Simulation summary

non-crystalline InGaZnO4 formed by cooling at 270 kelvin per picosecond, O vacancy (charge +1; the missing O was bonded to 2 In and 1 Zn; nearest metals Zn at 1.9 Å, In at 2.2 Å, In at 2.5 Å, Zn at 2.8 Å and Zn at 3.1 Å) by HSE06 (remark: not checked against measurements; a learned potential made the glass) -> energy above the average of the two neighbouring charge states (positive values indicate a form that is never stable) 0.98 eV